GGA-PBE gives AgSbAsI (Pmc21) a density of states within about 0.4 eV of the Fermi energy of 0.346 states/eV per atom.
GGA-PBE predicts that RbCuF3 (Pm-3m) (on the lattice of RbMnF3) has a density of states within about 0.4 eV of the Fermi energy of 0.372 states/eV per atom.
r²SCAN predicts that LaYCo4Cu4As4 (Pm) has a density of states within about 0.4 eV of the Fermi energy of 0.467 states/eV per atom, an electron spin polarization in an energy window around EF of -49.17 % and a largest single-site spin moment (m_max) of 1.537 Bohr magnetons.
GGA-PBEsol gives Pt5Al3 (Pbam, No. 55) a density of states within about 0.4 eV of the Fermi energy of 0.275 states/eV per atom.